Computed values

Crystal & Symmetry & Functional & Remark & Energy of mixing from WAlS4 and WAlSe4 in the Cmmm structure [meV/atom] \\
\hline
WAlSe$_{2}$S$_{2}$ & Cmmm & DFT (r2SCAN) & doubtful: the cell and its end members may not have kept one structure & -22.71 \\